{"compound": "CH4 on tetragonal MoSi2(112) with Si termination", "method": "optB88-vdW//rev-vdW-DF2", "remark": "the same calculation in rev-vdW-DF2 missed its lab check on binding energies", "harmonic Gibbs free energy of adsorption at 10 Pa and 200 °C [eV]": 0.61, "harmonic Gibbs free energy of adsorption at 10 Pa and 300 °C [eV]": 0.76, "harmonic Gibbs free energy of adsorption at 10 Pa and 400 °C [eV]": 0.91}
{"compound": "CH2CCHCCH on Al/Co-terminated CoAl(110)", "method": "optB88-vdW//rev-vdW-DF2", "remark": "the same calculation in rev-vdW-DF2 missed its lab check on binding energies", "harmonic Gibbs free energy of adsorption at 10 Pa and 200 °C [eV]": -2.63, "harmonic Gibbs free energy of adsorption at 10 Pa and 300 °C [eV]": -2.32, "harmonic Gibbs free energy of adsorption at 10 Pa and 400 °C [eV]": -2.00}
{"compound": "Cl* on Mo(111)", "method": "r2SCAN+rVV10//rev-vdW-DF2", "remark": "the same calculation in rev-vdW-DF2 missed its lab check on binding energies", "harmonic Gibbs free energy of adsorption at 10 Pa and 200 °C [eV]": -3.64, "harmonic Gibbs free energy of adsorption at 10 Pa and 300 °C [eV]": -3.44, "harmonic Gibbs free energy of adsorption at 10 Pa and 400 °C [eV]": -3.25}
{"compound": "CH2CO adsorbed on W(110)", "method": "r2SCAN+rVV10//rev-vdW-DF2", "remark": "the same calculation in rev-vdW-DF2 missed its lab check on binding energies", "harmonic Gibbs free energy of adsorption at 10 Pa and 200 °C [eV]": -1.94, "harmonic Gibbs free energy of adsorption at 10 Pa and 300 °C [eV]": -1.66, "harmonic Gibbs free energy of adsorption at 10 Pa and 400 °C [eV]": -1.39}
{"compound": "SiBrI3 adsorbate on the silicon-terminated (111) face of TiSi2 in the C54 structure", "method": "optB88-vdW//rev-vdW-DF2", "remark": "the same calculation in rev-vdW-DF2 missed its lab check on binding energies", "harmonic Gibbs free energy of adsorption at 10 Pa and 200 °C [eV]": 0.52, "harmonic Gibbs free energy of adsorption at 10 Pa and 300 °C [eV]": 0.79, "harmonic Gibbs free energy of adsorption at 10 Pa and 400 °C [eV]": 1.06}
{"compound": "CH3NCH2 adsorbed on Al-terminated theta-CuAl2(001)", "method": "rev-vdW-DF2", "remark": "this method missed its lab check on binding energies", "harmonic Gibbs free energy of adsorption at 10 Pa and 200 °C [eV]": -1.01, "harmonic Gibbs free energy of adsorption at 10 Pa and 300 °C [eV]": -0.73, "harmonic Gibbs free energy of adsorption at 10 Pa and 400 °C [eV]": -0.46}
{"compound": "adsorbed RhF4 on the Si-terminated (011) surface of MnP-type RhSi (axis convention b < a < c)", "method": "optB88-vdW//rev-vdW-DF2", "remark": "the same calculation in rev-vdW-DF2 missed its lab check on binding energies", "harmonic Gibbs free energy of adsorption at 10 Pa and 200 °C [eV]": -4.65, "harmonic Gibbs free energy of adsorption at 10 Pa and 300 °C [eV]": -4.37, "harmonic Gibbs free energy of adsorption at 10 Pa and 400 °C [eV]": -4.10}
{"compound": "C2H6 adsorbed on Ni-terminated δ-Ni2Si(100) (axes b < a < c)", "method": "r2SCAN+rVV10//rev-vdW-DF2", "remark": "the same calculation in rev-vdW-DF2 missed its lab check on binding energies", "harmonic Gibbs free energy of adsorption at 10 Pa and 200 °C [eV]": 0.54, "harmonic Gibbs free energy of adsorption at 10 Pa and 300 °C [eV]": 0.75, "harmonic Gibbs free energy of adsorption at 10 Pa and 400 °C [eV]": 0.95}
{"compound": "C2H2 on Ni/Si-terminated NiSi(111)", "method": "optB88-vdW//rev-vdW-DF2", "remark": "the same calculation in rev-vdW-DF2 missed its lab check on binding energies", "harmonic Gibbs free energy of adsorption at 10 Pa and 200 °C [eV]": -1.41, "harmonic Gibbs free energy of adsorption at 10 Pa and 300 °C [eV]": -1.15, "harmonic Gibbs free energy of adsorption at 10 Pa and 400 °C [eV]": -0.89}
{"compound": "CH3NH2 on Al/Rh-terminated RhAl(110)", "method": "r2SCAN+rVV10//rev-vdW-DF2", "remark": "the same calculation in rev-vdW-DF2 missed its lab check on binding energies", "harmonic Gibbs free energy of adsorption at 10 Pa and 200 °C [eV]": 0.09, "harmonic Gibbs free energy of adsorption at 10 Pa and 300 °C [eV]": 0.33, "harmonic Gibbs free energy of adsorption at 10 Pa and 400 °C [eV]": 0.57}
{"compound": "(CH3)3CNH2 adsorbed on Rh(111)", "method": "rev-vdW-DF2", "remark": "this method missed its lab check on binding energies", "harmonic Gibbs free energy of adsorption at 10 Pa and 200 °C [eV]": -0.14, "harmonic Gibbs free energy of adsorption at 10 Pa and 300 °C [eV]": 0.12, "harmonic Gibbs free energy of adsorption at 10 Pa and 400 °C [eV]": 0.37}
{"compound": "C2H2 adspecies on the Al termination of Al3Ti(110)", "method": "RPBE//rev-vdW-DF2", "remark": "the same calculation in rev-vdW-DF2 missed its lab check on binding energies", "harmonic Gibbs free energy of adsorption at 10 Pa and 200 °C [eV]": -0.25, "harmonic Gibbs free energy of adsorption at 10 Pa and 300 °C [eV]": 0.01, "harmonic Gibbs free energy of adsorption at 10 Pa and 400 °C [eV]": 0.27}
{"compound": "Ir(EtCp)(cod) adsorbed on Ir(111)", "system": "cod: 1,5-cyclooctadiene", "method": "r2SCAN+rVV10//rev-vdW-DF2", "remark": "the same calculation in rev-vdW-DF2 missed its lab check on binding energies", "harmonic Gibbs free energy of adsorption at 10 Pa and 200 °C [eV]": -0.24, "harmonic Gibbs free energy of adsorption at 10 Pa and 300 °C [eV]": 0.05, "harmonic Gibbs free energy of adsorption at 10 Pa and 400 °C [eV]": 0.33}
{"compound": "SiH2F2 adsorbed on Co/Si-terminated CoSi(100)", "method": "r2SCAN+rVV10//rev-vdW-DF2", "remark": "the same calculation in rev-vdW-DF2 missed its lab check on binding energies; some starts fell apart, so it may be short-lived; the slab's lower magnetic state isn't used", "harmonic Gibbs free energy of adsorption at 10 Pa and 200 °C [eV]": -0.25, "harmonic Gibbs free energy of adsorption at 10 Pa and 300 °C [eV]": -0.01, "harmonic Gibbs free energy of adsorption at 10 Pa and 400 °C [eV]": 0.23}
{"compound": "PH3 adsorbed on Ru/Si-terminated CsCl-type RuSi(110)", "method": "rev-vdW-DF2", "remark": "this method missed its lab check on binding energies; some starts fell apart, so it may be short-lived", "harmonic Gibbs free energy of adsorption at 10 Pa and 200 °C [eV]": -0.28, "harmonic Gibbs free energy of adsorption at 10 Pa and 300 °C [eV]": -0.06, "harmonic Gibbs free energy of adsorption at 10 Pa and 400 °C [eV]": 0.17}
{"compound": "SiHI3 adspecies on the Si termination of CoSi2(111)", "method": "optB88-vdW//rev-vdW-DF2", "remark": "the same calculation in rev-vdW-DF2 missed its lab check on binding energies", "harmonic Gibbs free energy of adsorption at 10 Pa and 200 °C [eV]": 0.55, "harmonic Gibbs free energy of adsorption at 10 Pa and 300 °C [eV]": 0.82, "harmonic Gibbs free energy of adsorption at 10 Pa and 400 °C [eV]": 1.09}
{"compound": "cyclo-CH(CH2CH3)CH2CH2CH2CH2CH2 adsorbed on Ru(10-15)", "method": "optB88-vdW//rev-vdW-DF2", "remark": "the same calculation in rev-vdW-DF2 missed its lab check on binding energies", "harmonic Gibbs free energy of adsorption at 10 Pa and 200 °C [eV]": 0.02, "harmonic Gibbs free energy of adsorption at 10 Pa and 300 °C [eV]": 0.29, "harmonic Gibbs free energy of adsorption at 10 Pa and 400 °C [eV]": 0.55}
{"compound": "C2H2 adspecies on the Si termination of Mo5Si3(110)", "method": "RPBE//rev-vdW-DF2", "remark": "the same calculation in rev-vdW-DF2 missed its lab check on binding energies", "harmonic Gibbs free energy of adsorption at 10 Pa and 200 °C [eV]": -0.76, "harmonic Gibbs free energy of adsorption at 10 Pa and 300 °C [eV]": -0.50, "harmonic Gibbs free energy of adsorption at 10 Pa and 400 °C [eV]": -0.24}
{"compound": "SiH2Cl2/HfSi(210) (Si termination, lattice parameters b < c < a)", "method": "r2SCAN+rVV10//rev-vdW-DF2", "remark": "the same calculation in rev-vdW-DF2 missed its lab check on binding energies", "harmonic Gibbs free energy of adsorption at 10 Pa and 200 °C [eV]": -0.50, "harmonic Gibbs free energy of adsorption at 10 Pa and 300 °C [eV]": -0.24, "harmonic Gibbs free energy of adsorption at 10 Pa and 400 °C [eV]": 0.01}
{"compound": "Al(CH3CH(CH2)CH3)3 adsorbed on Al-terminated γ-TiAl(110)", "method": "optB88-vdW//rev-vdW-DF2", "remark": "the same calculation in rev-vdW-DF2 missed its lab check on binding energies; some starts fell apart, so it may be short-lived", "harmonic Gibbs free energy of adsorption at 10 Pa and 200 °C [eV]": 0.37, "harmonic Gibbs free energy of adsorption at 10 Pa and 300 °C [eV]": 0.69, "harmonic Gibbs free energy of adsorption at 10 Pa and 400 °C [eV]": 1.00}
{"compound": "SiClI3 on tetragonal WSi2(112) with Si termination", "method": "r2SCAN+rVV10//rev-vdW-DF2", "remark": "the same calculation in rev-vdW-DF2 missed its lab check on binding energies; an adsorbate has partly split", "harmonic Gibbs free energy of adsorption at 10 Pa and 200 °C [eV]": 0.25, "harmonic Gibbs free energy of adsorption at 10 Pa and 300 °C [eV]": 0.51, "harmonic Gibbs free energy of adsorption at 10 Pa and 400 °C [eV]": 0.76}
{"compound": "Ti(CH3)Cl3 on N/Ti-terminated TiN(100)", "method": "rev-vdW-DF2", "remark": "this method missed its lab check on binding energies", "harmonic Gibbs free energy of adsorption at 10 Pa and 200 °C [eV]": -1.94, "harmonic Gibbs free energy of adsorption at 10 Pa and 300 °C [eV]": -1.63, "harmonic Gibbs free energy of adsorption at 10 Pa and 400 °C [eV]": -1.33}
{"compound": "AlHCl2 adsorbed on Al/Ir-terminated IrAl(110)", "method": "r2SCAN+rVV10//rev-vdW-DF2", "remark": "the same calculation in rev-vdW-DF2 missed its lab check on binding energies; a bond is so stretched that an adsorbate may be little more than its pieces", "harmonic Gibbs free energy of adsorption at 10 Pa and 200 °C [eV]": -2.16, "harmonic Gibbs free energy of adsorption at 10 Pa and 300 °C [eV]": -1.90, "harmonic Gibbs free energy of adsorption at 10 Pa and 400 °C [eV]": -1.65}
{"compound": "CH4/Ni(111)", "method": "r2SCAN+rVV10//rev-vdW-DF2", "remark": "the same calculation in rev-vdW-DF2 missed its lab check on binding energies", "harmonic Gibbs free energy of adsorption at 10 Pa and 200 °C [eV]": 0.64, "harmonic Gibbs free energy of adsorption at 10 Pa and 300 °C [eV]": 0.79, "harmonic Gibbs free energy of adsorption at 10 Pa and 400 °C [eV]": 0.94}